| Crystal | Symmetry | Functional | High-frequency dielectric constant | Frequency of the softest optical mode at the Brillouin-zone center [cm^-1] | Highest zone-centre vibrational frequency including the LO shift [cm^-1] |
|---|---|---|---|---|---|
| BaAg2SnS4 | I222 | r²SCANh | 5.58 | 47 | 376 |